Simulation summary

RS-DDH gives CdIn$_{2}$SnO$_{6}$ (R3) (+1.5% uniaxial strain along [1-100]) a computed minimum direct band gap of 3.052 eV.

hybrid DFT (HSE06) predicts that ordered Mg$_{0.75}$Zn$_{0.25}$Se$_{0.25}$Te$_{0.75}$ (Cm) (remark: without LO-TO splitting) has an ω$_{max}$(Γ) of 288 cm^-1.